DFT results

[DFT-PBEsol] YIn7 (space group Fm-3m, No. 225): logarithmic average phonon frequency ω_log = 7.6 meV, intrinsic London penetration depth = 39 nm, intrinsic coherence length ξ0 = 445 nm, relative spread of the superconducting gap Δk across the Fermi surface = 22 %, electron–phonon coupling constant times mean square phonon energy = 61 meV²
[DFT-PBEsol] HfZrCu2Ga2 (space group P-6m2, No. 187): logarithmic average phonon frequency ω_log = 15.0 meV, electron–phonon coupling constant times mean square phonon energy = 62 meV²
[DFT (r2SCAN)] Zr8C3N4 (space group R-3m, No. 166): logarithmic average phonon frequency ω_log = 36.5 meV, r2SCAN product λ⟨ω²⟩ of EPC constant and mean square phonon frequency = 622 meV²
[DFT-PBEsol] ScZrTcRu (space group F-43m, No. 216): logarithmic average phonon frequency ω_log = 18.3 meV, intrinsic London penetration depth = 41 nm, intrinsic coherence length ξ0 = 134 nm, relative spread of the superconducting gap Δk across the Fermi surface = 49 %, electron–phonon coupling constant times mean square phonon energy = 235 meV²
[DFT-PBEsol] Zr3TiN4 (space group R-3m, No. 166): logarithmic average phonon frequency ω_log = 32.0 meV, intrinsic London penetration depth = 36 nm, intrinsic coherence length ξ0 = 74 nm, relative spread of the superconducting gap Δk across the Fermi surface = 33 %, electron–phonon coupling constant times mean square phonon energy = 1128 meV²
[DFT-PBEsol] Th2AsTe (space group R-3m, No. 166): logarithmic average phonon frequency ω_log = 8.9 meV, electron–phonon coupling constant times mean square phonon energy = 46 meV²
[DFT-PBEsol] HoCd2 (space group P6/mmm, No. 191): logarithmic average phonon frequency ω_log = 8.5 meV, intrinsic London penetration depth = 44 nm, intrinsic coherence length ξ0 = 1343 nm, electron–phonon coupling constant times mean square phonon energy = 44 meV²
[DFT-PBEsol] rock-salt VC (space group Fm-3m): logarithmic average phonon frequency ω_log = 31.9 meV, intrinsic London penetration depth = 43 nm, intrinsic coherence length ξ0 = 25 nm, relative spread of the superconducting gap Δk across the Fermi surface = 59 %, electron–phonon coupling constant times mean square phonon energy = 1402 meV²
[DFT (r2SCAN)] Ti3GeO (space group Cmcm), spin-orbit: if heavy: logarithmic average phonon frequency ω_log = 26.0 meV, clean-limit London penetration depth (r2SCAN, with any spin-orbit correction) = 81 nm, r2SCAN superconducting coherence length in the clean limit, including any spin-orbit correction = 290 nm, r2SCAN Fermi-surface spread of the superconducting gap Δk, including any spin-orbit correction = 72 %, λep⟨(ħω)²⟩ in r²SCAN, including any correction for spin–orbit coupling = 477 meV²
[DFT-PBEsol] Sn4P3 (space group R-3m, No. 166): logarithmic average phonon frequency ω_log = 16.7 meV, intrinsic London penetration depth = 46 nm, intrinsic coherence length ξ0 = 3168 nm, electron–phonon coupling constant times mean square phonon energy = 176 meV²
[DFT-PBEsol] TiCu5 (space group F-43m, No. 216): logarithmic average phonon frequency ω_log = 14.9 meV, intrinsic London penetration depth = 75 nm, intrinsic coherence length ξ0 = 22 nm, relative spread of the superconducting gap Δk across the Fermi surface = 42 %, electron–phonon coupling constant times mean square phonon energy = 275 meV²
[DFT-PBEsol] Ti2InN MAX phase: logarithmic average phonon frequency ω_log = 27.5 meV, intrinsic London penetration depth = 72 nm, intrinsic coherence length ξ0 = 632 nm, relative spread of the superconducting gap Δk across the Fermi surface = 150 %, electron–phonon coupling constant times mean square phonon energy = 493 meV²
[DFT-PBEsol] Sc2SbO (space group Pmmn, No. 59) (remark: relaxed again into space group P4/nmm): logarithmic average phonon frequency ω_log = 18.4 meV, intrinsic London penetration depth = 68 nm, intrinsic coherence length ξ0 = 3329 nm, electron–phonon coupling constant times mean square phonon energy = 266 meV²
[DFT-PBEsol] Ba2AuIn5 (space group Amm2, No. 38): logarithmic average phonon frequency ω_log = 6.5 meV, intrinsic London penetration depth = 72 nm, intrinsic coherence length ξ0 = 1371 nm, electron–phonon coupling constant times mean square phonon energy = 37 meV²
[DFT-PBEsol] Nb2InC MAX phase (space group P63/mmc): logarithmic average phonon frequency ω_log = 24.4 meV, electron–phonon coupling constant times mean square phonon energy = 390 meV²
[DFT-PBEsol] Ba3ZnGa (space group Cmcm, No. 63): logarithmic average phonon frequency ω_log = 7.7 meV, electron–phonon coupling constant times mean square phonon energy = 30 meV²
[DFT-PBEsol] Rh3In2S2 shandite: logarithmic average phonon frequency ω_log = 14.7 meV, intrinsic London penetration depth = 79 nm, intrinsic coherence length ξ0 = 554 nm, electron–phonon coupling constant times mean square phonon energy = 169 meV²
[DFT-PBEsol] TiNb5C5 (space group Cm, No. 8): logarithmic average phonon frequency ω_log = 35.8 meV, electron–phonon coupling constant times mean square phonon energy = 741 meV²
[DFT-PBEsol] Nb3MoSe8 (space group Pm, No. 6): logarithmic average phonon frequency ω_log = 12.3 meV, intrinsic London penetration depth = 127 nm, intrinsic coherence length ξ0 = 11 nm, relative spread of the superconducting gap Δk across the Fermi surface = 124 %, electron–phonon coupling constant times mean square phonon energy = 317 meV²
[DFT-PBEsol] Y3Pd4 (space group R-3, No. 148): logarithmic average phonon frequency ω_log = 8.7 meV, electron–phonon coupling constant times mean square phonon energy = 33 meV²
[DFT-PBEsol] Zr3In (space group Pm-3m, No. 221): logarithmic average phonon frequency ω_log = 14.8 meV, intrinsic London penetration depth = 60 nm, intrinsic coherence length ξ0 = 2404 nm, electron–phonon coupling constant times mean square phonon energy = 101 meV²
[DFT-PBEsol] Ca2Pd4As3 (space group I-4m2, No. 119): logarithmic average phonon frequency ω_log = 6.8 meV, intrinsic London penetration depth = 74 nm, intrinsic coherence length ξ0 = 193 nm, relative spread of the superconducting gap Δk across the Fermi surface = 51 %, electron–phonon coupling constant times mean square phonon energy = 90 meV²
[DFT (r2SCAN)] VMoB2 (space group Amm2, No. 38), spin-orbit: if heavy: logarithmic average phonon frequency ω_log = 36.3 meV, clean-limit London penetration depth (r2SCAN, with any spin-orbit correction) = 42 nm, r2SCAN superconducting coherence length in the clean limit, including any spin-orbit correction = 388 nm, r2SCAN Fermi-surface spread of the superconducting gap Δk, including any spin-orbit correction = 42 %, λep⟨(ħω)²⟩ in r²SCAN, including any correction for spin–orbit coupling = 875 meV²
[DFT (r2SCAN)] Sc2TcSi2 (space group C2/m, No. 12), spin-orbit: if heavy: logarithmic average phonon frequency ω_log = 11.8 meV, clean-limit London penetration depth (r2SCAN, with any spin-orbit correction) = 110 nm, r2SCAN superconducting coherence length in the clean limit, including any spin-orbit correction = 70 nm, r2SCAN Fermi-surface spread of the superconducting gap Δk, including any spin-orbit correction = 80 %, λep⟨(ħω)²⟩ in r²SCAN, including any correction for spin–orbit coupling = 245 meV²